Calculated properties

ωB97M-V/SMD//B3LYP-D4 with 12 explicit outer waters predicts that the aqueous species Ag(C2H8N2)2⁺ (roughly tetrahedral, singlet, ligand bound by 4 amine N; ligand, in any protonation state: ethylenediamine) has a total intrinsic atomic orbital charge on the outer waters of -0.02 e.
ωB97M-V/SMD//B3LYP-D4 with 12 explicit outer waters predicts that the neutral complex [Ba(C2H3O2)(OH)(H2O)5] in water (dodecahedral, singlet, ligand bound by 2 carboxyl O; ligand, in any protonation state: acetate) has a total intrinsic atomic orbital charge on the outer waters of -0.04 e.
ωB97M-V/SMD//B3LYP-D4 with 12 explicit outer waters predicts that the aqueous species Cr(C2H3N3)2(H2O)4³⁺ (octahedral, quartet, ligand bound by 2 ring N, protonated at ring N ×2; ligand, in any protonation state: 1,2,4-triazole) has a total intrinsic atomic orbital charge on the outer waters of 0.75 e.
ωB97M-V/SMD//B3LYP-D4 with 12 explicit outer waters predicts that the aqueous species Co(H3SiO4)2(H2O)4⁺ (octahedral, singlet, ligand bound by 2 O, protonated at O ×6; ligand, in any protonation state: silicate) has a total intrinsic atomic orbital charge on the outer waters of 0.61 e.
ωB97M-V/SMD//B3LYP-D4 with 12 explicit outer waters gives Mn(C2O4)2(H2O)2²⁻ (aq) (octahedral, sextet, ligand bound by 4 carboxyl O; ligand, in any protonation state: oxalate) a total intrinsic atomic orbital charge on the outer waters of -0.44 e.
ωB97M-V/SMD//B3LYP-D4 with 12 explicit outer waters gives the dication [Fe(NH2OH)2(H2O)4]²⁺ in water (octahedral, quintet, ligand bound by 1 O on N and 1 amine N, protonated at O on N and amine N; ligand, in any protonation state: hydroxylamine) a total intrinsic atomic orbital charge on the outer waters of 0.28 e.
ωB97M-V/SMD//B3LYP-D4 with 12 explicit outer waters predicts that the neutral complex [Bi(C2O4)(OH)(H2O)3] in water (pentagonal pyramidal, singlet, ligand bound by 2 carboxyl O; ligand, in any protonation state: oxalate) has a total intrinsic atomic orbital charge on the outer waters of 0.06 e.
ωB97M-V/SMD//B3LYP-D4 with 12 explicit outer waters predicts that aqueous [Cd(C2O4)2(H2O)2]²⁻ (octahedral, singlet, ligand bound by 4 carboxyl O; ligand, in any protonation state: oxalate) has a total intrinsic atomic orbital charge on the outer waters of -0.34 e.